Computed values

An O atom (bonded to 1 In, 1 Ga and 2 Zn; 3.95 Å from the defect) at an O vacancy holding one H (charge -1; as H on metal; the missing O was bonded to 1 Ga and 2 Zn; nearest metals Zn at 1.3 Å, Zn at 1.6 Å, Ga at 1.7 Å, In at 3.1 Å and Zn at 3.5 Å) in InGaZnO$_4$ in a low-density amorphous state at 5.24 g/cm³ was studied in r2SCAN (remark: such values missed their lab check; a learned potential made the glass; metals trap two of the electrons, and in HSE06 such forms are almost never as stable as charge +1), where its quadrupole coupling C_Q of ¹⁷O equals -3.79 MHz and its field-gradient asymmetry η equals 0.54.